Computed values

With r²SCAN+rVV10, we obtain for a 3-atom Mo cluster on the bare InP(110) surface (lowest form found, including any reaction with the surface) (remark: an atom lies within the surface; the lowest form lies wholly beneath the top layer; it reacts with the surface, and a lower structure may well be missing) a Hirshfeld net spin population N↑ − N↓ of the cluster of 2.4 μ_B and an adhesion energy from a single-point free-cluster reference at the supported geometry (positive if bound) of 11.71 eV.